Computed values

With PBEsol on HSE06 geometries, we obtain for a vacancy of Ge in zinc-blende SiGe (space group F-43m) (an ordered alloy, charge -2, spin 1, about D2d symmetry, nucleus: Ge with 4 Si at 2.40 to 2.43 Å, 2.43 Å from the atom with the most spin, mean of 8 alike) (remark: a lower, rearranged state exists; the state is in doubt; the isotropic part lacks core polarization) a ⁷³Ge isotropic HF parameter a of -2.11 MHz and a uniaxial part (A∥ − A_iso)/2 of the Ge-73 hyperfine tensor of -0.54 MHz.

With DD-PBE0 on HSE06 geometries, we obtain for the vacancy-vacancy pair (v(Ge)–v(Ge)) in Ge (at the measured lattice, charge -2, spin 1, about C2h symmetry, nucleus: Ge with 4 Ge at 2.45 to 2.49 Å, 2.49 Å from the atom with the most spin, mean of 4 alike) (remark: the ground state is unsure; probably depends on the cell's size; the isotropic part lacks core polarization) a ⁷³Ge isotropic HF parameter a of -3.96 MHz and a uniaxial part (A∥ − A_iso)/2 of the Ge-73 hyperfine tensor of -0.48 MHz.

Calculations on the vacancy-F pair (v(Ge)–F(O)) in rutile GeO2 (space group No. 136) (charge -2, spin 1/2, about Cs symmetry, nucleus: Ge with 6 O at 1.75 to 1.98 Å, 4.32 Å from the atom with the most spin) with PBEsol on HSE06 geometries (remark: the isotropic part lacks core polarization) yield a ⁷³Ge isotropic HF parameter a of 2.11 MHz and a uniaxial part (A∥ − A_iso)/2 of the Ge-73 hyperfine tensor of 0.00 MHz.